* Cs$_2$VPoSe$_2$ [C2/m, #12]: r2SCAN+rVV10 shifted to the HSE06 gap refractive index at long wavelengths 2.27, electronic permittivity 5.15, refractive index at 589 nm 2.58, birefringence at long wavelengths 0.429, birefringence at 589 nm 0.796, onset of direct absorption at 1 per μm 1.98 eV